DFT results

Task: estimate the r2SCAN+rVV10 result for the Wulff shape of antipolar orthorhombic (Pbca) ZrO2 (long axis a, with water at a chemical potential of -1.0 eV from a free molecule's energy at 0 K, built from the faces (001), (010), (011), (100), (201), (210), (211)) (remark: not checked against measurements).
Answer: area share of the (210) faces 0.0 %